Calculated properties

At the harmonic transition-state theory on RPBE//rev-vdW-DF2 level, surface decomposition of SiCl2I2* to SiCl2I* + I* on the Si termination of TiSi2(111) in the C54 phase shows a base-10 logarithm of the per-site reverse rate constant in s⁻¹ at 300 °C and unit coverages of 1.7 and a log10 of the reaction probability per gas-surface collision at 300 °C of -10.7. At the harmonic transition-state theory on rev-vdW-DF2 level, the reaction Rh(MeCp)(chd)* → Rh(cyclo[CH2CHCHCHCHCH])(MeCp)* + H* on Rh(211) (chd: 1,3-cyclohexadiene) (remark: this method missed its lab check on barriers; a bond is so stretched that an adsorbate may be little more than its pieces; DFT didn't follow the whole path) shows a base-10 logarithm of the per-site reverse rate constant in s⁻¹ at 300 °C and unit coverages of -6.7. At the harmonic transition-state theory on r²SCAN+rVV10//rev-vdW-DF2 level, the step Cu(CH3CH(CH2)CH3)* → Cu* + CH3CH(CH2)CH3* on the Al-terminated θ-CuAl2(001) surface (remark: the same calculation in rev-vdW-DF2 missed its lab check on barriers; the surface itself rearranges) shows a base-10 logarithm of the per-site reverse rate constant in s⁻¹ at 300 °C and unit coverages of 6.4. According to harmonic transition-state theory on RPBE//rev-vdW-DF2, the reaction Ru(acac)2(CO)2* → Ru(acac)(CO)2* + acac* on Ru(0001) (acac: acetylacetonate) (remark: DFT didn't follow the whole path) has a base-10 logarithm of the per-site reverse rate constant in s⁻¹ at 300 °C and unit coverages of -0.3 and a log10 of the reaction probability per gas-surface collision at 300 °C of -19.1. At the harmonic transition-state theory on RPBE//rev-vdW-DF2 level, the elementary step CH3OH* → CH2OH* + H* on Si-terminated MoSi2(10-11) (hexagonal phase) (remark: the surface itself rearranges) shows a base-10 logarithm of the per-site reverse rate constant in s⁻¹ at 300 °C and unit coverages of -0.2. According to harmonic transition-state theory on rev-vdW-DF2, CHCHC* dissociation into CHCC* + H* on ScSi(010) (Sc/Si termination, c < a < b setting) (remark: this method missed its lab check on barriers; the program warned about an electronic state) has a base-10 logarithm of the per-site reverse rate constant in s⁻¹ at 300 °C and unit coverages of 2.3. According to harmonic transition-state theory on optB88-vdW//rev-vdW-DF2, Al(CH3)3(ads) → Al(CH3)2(ads) + CH3(ads) on mixed-terminated (Al/Ir) IrAl(110) (remark: the same calculation in rev-vdW-DF2 missed its lab check on barriers; the path may not begin at the reactant's pose; no saddle was found on the path) has a base-10 logarithm of the per-site reverse rate constant in s⁻¹ at 300 °C and unit coverages of 11.8 and a log10 of the reaction probability per gas-surface collision at 300 °C of 0.0. At the harmonic transition-state theory on optB88-vdW//rev-vdW-DF2 level, the TiI4* + AlCl3* ⟶ AlCl3I* + TiI3* step at the Al-terminated γ-TiAl (110) slab (remark: the same calculation in rev-vdW-DF2 missed its lab check on barriers; DFT didn't follow the whole path) shows a base-10 logarithm of the per-site reverse rate constant in s⁻¹ at 300 °C and unit coverages of 4.2. At the harmonic transition-state theory on optB88-vdW//rev-vdW-DF2 level, H atom transfer from adsorbed SiH3CH3 to the Si-terminated TaSi2(10-12) surface, leaving SiH2CH3* (remark: the same calculation in rev-vdW-DF2 missed its lab check on barriers; a reactant or product has no intact minimum) shows a base-10 logarithm of the per-site reverse rate constant in s⁻¹ at 300 °C and unit coverages of 8.2. At the harmonic transition-state theory on rev-vdW-DF2 level, the elementary step Al(CH3)3I* + ScI2* → Al(CH3)2I* + Sc(CH3)I2* on Al/Sc-terminated Al3Sc(111) (remark: this method missed its lab check on barriers; the saddle is only one stage's, and another may be higher; DFT didn't follow the whole path) shows a base-10 logarithm of the per-site reverse rate constant in s⁻¹ at 300 °C and unit coverages of 6.2. According to harmonic transition-state theory on rev-vdW-DF2, the reaction Al(CH3)3* + RuCl2(CO)3* → Al(CH3)3Cl* + RuCl(CO)3* on Al-terminated RuAl(100) (remark: this method missed its lab check on barriers; an adsorbate has partly split; no saddle, as the path falls straight to the products) has a base-10 logarithm of the per-site reverse rate constant in s⁻¹ at 300 °C and unit coverages of 7.8. At the harmonic transition-state theory on rev-vdW-DF2 level, the reaction MoO2I2* + Al* → MoO2I* + AlI* on Mo(110) (remark: this method missed its lab check on barriers; a bond is so stretched that an adsorbate may be little more than its pieces) shows a base-10 logarithm of the per-site reverse rate constant in s⁻¹ at 300 °C and unit coverages of 7.0.